Simulation summary

r²SCAN+D3(BJ) predicts that Ga3 Sc4 Si5 in Cm, no. 8 (remark: doubtful) has an alloy formation enthalpy from the Cmcm parent compounds ScSi₂ and ScGa₂ of 36.43 meV atom⁻¹.